Simulation summary

formula  symmetry  theory  bulk modulus [GPa]  experiment
Sc2HfAu  P4/mmm  HSE06  92  -
SnCdS2  C2, monoclinic  PBEsol  31  -
AgZnVO4  I-4, tetragonal  LDA  72  -
CaSiN2 (calcium silicon nitride)  I-42d, tetragonal  PBEsol  143  -
Sc2GaAlN4  I-4, tetragonal  PBEsol  167  -
CdAlSbS  R3m, rhombohedral  PET-OMAD-S (machine-learned potential)  52  -
MgCdZn2Te4  Amm2, orthorhombic  MACE-MPA-0 (machine-learned potential)  39  -
BaCa3Sn2Bi2  Fmmm, orthorhombic  PBEsol  38  -
Ta5WN6  P-6, hexagonal  PET-OMAD-S (machine-learned potential)  308  -
SrScAgS3  Cmcm, orthorhombic  PBEsol  63  -
Pb4As2ClBr  P2/m, monoclinic  SevenNet-l3i5 (machine-learned potential)  36  -
Cu2ZnCl4  P-42m, tetragonal  LDA  37  -
Hf2O  P-3m1, trigonal  r2SCAN  193  -
PbGe2Si3N8  R-3m, rhombohedral  PET-OMat-S+D3(BJ) (machine-learned potential)  210  -
ZnTa2N4  Fd-3m  MACE-MPA-0 (machine-learned potential)  184  -
Mg3IrAu2  P4/mmm  PET-OMAD-S (machine-learned potential)  101  -
BaCd4La  F-43m, cubic  HSE06  39  -
CuAg  Pmmn, orthorhombic  HSE06  102  -
zinc-blende cadmium(II) telluride  -  PBEsol  42  bulk modulus 42.1 GPa
HfMnPt2  I4/mmm, tetragonal  SevenNet-l3i5 (machine-learned potential)  145  -
K3InBr4  I4/mmm, tetragonal  PET-OMat-S (machine-learned potential)  14  -
In3GaAlN5  R3m, rhombohedral  PET-OMAD-S (machine-learned potential)  149  -
Ti2Ru3Ni  R-3m  PBEsol  238  -
GeSi3O8  C2/m, monoclinic  r2SCAN  297  -
RbBiIn2Cl6  R3, rhombohedral  SevenNet-l3i5 (machine-learned potential)  14  -
Ba3SrSi2S8  C2, monoclinic  HSE06  32  -
K2LiInBr2Cl4  P1  MACE-MPA-0 (machine-learned potential)  9  -
MgNi2Al  P63/mmc, hexagonal  PBEsol  107  -
CdZn3W4O16  P2  PET-OMAD-S+D3(BJ) (machine-learned potential)  153  -
Al2SSe2  Cm, monoclinic  PBEsol  32  -
CdInBiTe  R3m, rhombohedral  PET-OMAD-S (machine-learned potential)  34  -
K3La2TbS6  C2/m  r2SCAN  42  -